Calculated properties

[r²SCAN] Zr₃MoAl₈ (R3m, #160): electronic DOS at the Fermi energy = 0.36 per eV per atom
[r²SCAN] YAgZnIn (F4̄3m, #216): electronic DOS at the Fermi energy = 0.28 per eV per atom
[r²SCAN] CaRu₂PN (Cmcm, #63): electronic DOS at the Fermi energy = 0.34 per eV per atom
[r²SCAN] LaMgPdGe2 (I-4m2): electronic DOS at the Fermi energy = 0.27 per eV per atom
[r²SCAN] LaNi₂Sn (Pnma, #62): electronic DOS at the Fermi energy = 0.38 per eV per atom
[r2SCAN+rVV10] Ag₃Bi₂GeTe₆ (C2/m, #12): electronic DOS at the Fermi energy = 0.27 per eV per atom
[r²SCAN] Zr₃Tc₂Cu (P4/mmm, #123): electronic DOS at the Fermi energy = 0.73 per eV per atom
[r²SCAN] La6Mg23As (Fm-3m): electronic DOS at the Fermi energy = 0.68 per eV per atom